Task: estimate the LAK on r²SCAN geometries result for a Ga atom (bonded to 4 O; to 5 O without the defect; 2.47 Å from the defect) at an O vacancy holding one H (charge +1; as H on metal; the missing O was bonded to 1 In and 3 Ga; nearest metals Ga at 1.9 Å, Ga at 2.1 Å, Ga at 2.5 Å, In at 2.5 Å and Ga at 3.2 Å) in amorphous In-Ga-Zn oxide (In:Ga:Zn = 1:4:1) (remark: such values missed their lab check; a learned potential made the glass).
Answer: quadrupole coupling C_Q of ⁷¹Ga 17.3 MHz

Task: estimate the r²SCAN ΔSCF result for a hydroxyl's O at interstitial H (charge -1; with two electrons trapped on metals) in amorphous InGaZnO4 (a-InGaZnO4) (remark: a learned potential made the glass; some sites may ionize in a larger cell; some sites aren't minima in HSE06; most sites include a lasting rearrangement of the glass; most sites are probably less stable than at charge +1).
Answer: scatter (1σ) of the core-level O 1s binding-energy shift (over 64 sites) 0.46 eV

Q: What does RPBE ΔSCF on r²SCAN+rVV10 geometries give for a surface Ti atom (bonded to H and 8 Si; level with the adsorbate-free surface's top heavy atom) beside intact adsorbed SiH3Cl on clean C54-TiSi2(001) (coverage 0.64 per nm²) (remark: its lab check passed, but had no case like this; the thin slab distorts; the surface is metastable, as it has a lower form; at best metastable, as a reacted form is lower)?
A: The core-level Ti 2p3/2 binding-energy shift (relative to the substrate's own line) is 0.54 eV.

Q: What does rev-vdW-DF2 give for CH3* on Al/Rh-terminated RhAl(110) with Rh* preadsorbed at 15.8 nm⁻² (1.01 nm² cell) (remark: this method missed its lab check on clean surfaces)?
A: The adsorption energy (negative if bound) is -2.42 eV and the change in adsorption energy from the clean surface (positive if weaker) is -0.49 eV.

Q: What does optB88-vdW//rev-vdW-DF2 give for the Zr(C2H4)I3–H bond-breaking step Zr(C2H5)I3* → Zr(C2H4)I3* + H* on Al-terminated D023-ZrAl3(110) (remark: the same calculation in rev-vdW-DF2 missed its lab check; the barrier may be too low, as DFT didn't follow the whole path)?
A: The activation barrier from the adsorbed reactant is 0.71 eV.

Q: What does rev-vdW-DF2 give for *Al(C2H5)2 + *RuCl2(CO)3 → *Al(C2H5)2Cl + *RuCl(CO)3 on the mixed Al/Ru-terminated RuAl(110) surface (remark: this method missed its lab check; a much lower path may exist; only an estimate, as no saddle converged)?
A: The activation barrier from the separately adsorbed reactants is 1.26 eV.

Task: estimate the DFT (r2SCAN) result for an O atom (bonded to 2 In and 2 Ga; 3.08 Å from the defect) at an O vacancy with one H 2.7 Å away (charge -1; as H on metal; the missing O was bonded to 1 In, 1 Ga and 1 Zn; the metals nearest to the vacant site are Zn at 1.8 Å, In at 1.8 Å, In at 2.8 Å, In at 2.9 Å and Ga at 3.1 Å) in a-InGaZnO (In:Ga:Zn = 4:2:3) (remark: not checked against measurements; a learned potential made the glass; metals trap two of the electrons, and in HSE06 such forms are almost never as stable as charge +1; without the cell's charged background, about 0.2 eV higher per unit of positive charge; with the core hole its sign may differ).
Answer: initial-state O 1s binding-energy shift (relative to its element's mean in the defect-free film) 0.68 eV and initial-state O 1s binding-energy shift (relative to the same atom without the defect) 0.12 eV

Task: estimate the ωB97M-V//ωB97X-D3(BJ) result for the gas-phase reaction TiFI3 + HI → TiI4 + HF (remark: this method missed its lab check on transition metals' reaction enthalpies).
Answer: reaction enthalpy at 298 K 40.7 kJ/mol, Gibbs energy of reaction at 100 °C and 1 bar 50.0 kJ/mol, Gibbs energy of reaction at 200 °C and 1 bar 53.1 kJ/mol, Gibbs energy of reaction at 300 °C and 1 bar 56.3 kJ/mol and Gibbs energy of reaction at 400 °C and 1 bar 59.6 kJ/mol

Q: What does BEEF-vdW on rev-vdW-DF2 geometries give for an ordered monolayer of the phosphonic acid C12H24F3O3P (R-PO(OH)2 → RPO3H* + ½ H2, R = 12,12,12-trifluorododecyl) on bare Ir(111) (3.93 molecules per nm², 1 per cell) (remark: this kind of calculation missed its lab check; such changes were mostly too negative)?
A: The change in work function on coating is -0.92 eV.

Task: estimate the TASK result for H_i near the interface between amorphous SiO2 and β-Ga2O3(-201) (5.2 Å into the β-Ga2O3 from interface 2, bonded to 1 O at charge +1, bonded to 2 Ga at charge -1) (remark: one site in one model; the same calculation in HSE06 missed its lab check).
Answer: transition level above valence band of β-Ga2O3 (+1/-1) 3.26 eV

Task: estimate the DFT (r2SCAN) result for layered hexagonal Zn0.67Mg0.33O with Ge donors on 4.17% of the cation sublattice and compensating metal-site vacancies on 4.17% of it, flat layers imposed (stress-free, one quasi-random Zn28Mg16Ge2O48 cell) (remark: not checked against measurements).
Answer: lattice constant a 3.444 Å and lattice constant c 4.328 Å

Q: What does r²SCAN+rVV10 on rev-vdW-DF2 geometries give for an ordered monolayer of the alcohol C4H10O (R-OH → RO* + H*, R = butyl, H* on a surface anion) on bare (10-10)-oriented AlN surface (remark: this kind of calculation missed its lab check)?
A: The packing density with the lowest energy per molecule (out of 2.59, 3.24 and 4.32) is 3.24 molecules/nm².

Task: estimate the CCSD(T)//ωB97X-D3(BJ) result for the protolytic cleavage of a ligand from Al(CH3)2Cl by CH3C(O)OH yielding Al(CH3C(O)O)(CH3)Cl and CH4 in the gas phase (remark: the same calculation in ωB97M-V missed its lab check on activation energies).
Answer: activation enthalpy at 298 K (from separated reactants, singlet path) -80.8 kJ/mol

Task: estimate the DFT (r2SCAN) result for an O atom (bonded to 2 In and 1 Ga; 3.30 Å from the defect) at an O vacancy holding one H (charge -1; as H on metal; the missing O was bonded to 3 In and 1 Ga; nearest metals Ga at 2.0 Å, In at 2.3 Å, In at 2.3 Å, In at 2.4 Å and Ga at 2.8 Å) in a-InGaZnO (In:Ga:Zn = 2:3:1) (remark: not checked against measurements; a learned potential made the glass; it may ionize in a larger cell; metals trap two of the electrons, and in HSE06 such forms are almost never as stable as charge +1; includes a lasting rearrangement of the glass; without the cell's charged background, about 0.2 eV higher per unit of positive charge; with the core hole its sign may differ).
Answer: initial-state O 1s binding-energy shift (relative to its element's mean in the defect-free film) -0.42 eV and initial-state O 1s binding-energy shift (relative to the same atom without the defect) -0.28 eV

Task: estimate the DFT (PBEsol) result for the band of the antisymmetric Si-Cl stretch of Cl bonded to Si (2 modes per cell) at the reacting site after the step SiHCl3(g) → SiCl3* + H* (at the two atoms of one dimer (bare Si and bare Ge)) on clean, 2×1-reconstructed (001) face of silicon (2.4 nm² cell) (remark: the product may have lower forms).
Answer: harmonic wavenumber (intensity-weighted mean) 558 cm-1

Task: estimate the ωB97X-D3(BJ) result for the transition state of the gas-phase protolysis Rh(MeCp)(chd) + HBr → Rh(chd)Br + MeCpH (singlet path; MeCpH: 1-methylcyclopentadiene, chd: 1,3-cyclohexadiene).
Answer: magnitude of the imaginary frequency 300 cm-1 and total Hirshfeld charge on the first reactant's atoms 0.47 e